DFT results

Si7C in P-4m2 by DFT-r2SCAN (remark: without LO-TO splitting) => highest Γ-point phonon frequency 591 1/cm
Nb5Cr in Cmmm, #65 by DFT-PBEsol => bulk modulus K 189 GPa
Pb2CdI6 in P-31m, #162 by CHGNet 0.3.0+D3(BJ) (machine-learned potential) => volume 39.8 Å³ per atom
C3Si11 in R3m, #160 by DFT-r2SCAN => formation energy 0.29 eV/atom
NbVWSi6 in Fmm2, #42 by DFT-r2SCAN => lattice parameter along the a axis 4.541 angstrom, unit-cell parameter b 7.917 angstrom, length of lattice vector c 13.59 angstrom, D_calc 6.746 g cm⁻³, ⟨dNN⟩ 2.591 angstrom
Hf2RuRh in P4/mmm, #123 by DFT-r2SCAN => electronic DOS in a window of about ±0.2 eV centered on the Fermi energy 0.623 states/eV per atom, average vF 4.455 10⁵ m/s, direction-averaged Drude plasma frequency 5.270 eV, ωp (basal plane) 5.255 eV, Drude plasma energy ħω_p along the c axis 5.301 eV, ρ0λ averaged over transport directions 10.45 10⁻¹⁶ Ω m²
NiGeO3 in R3c, #161 by DFT-HSE06 (remark: not the ground state) => formation energy -1.57 eV/atom
La2Fe2Al2C in C2/m by SevenNet-l3i5 (machine-learned potential) => formation energy -0.43 eV/atom
Zn2Ga3ScO8 in R-3m by DFT-HSE06 => theoretical Eg^dir 4.495 eV
CaAgRhH6 in F-43m, #216 by DFT-PBEsol => theoretical Eg 2.02 eV
Cd6Se3TeS2 in P31m by DFT-HSE06 => volume 28.7 Å³ per atom
ZrSc3In2Al2 in I4mm, #107 by DFT-r2SCAN => volume 20.7 Å³ per atom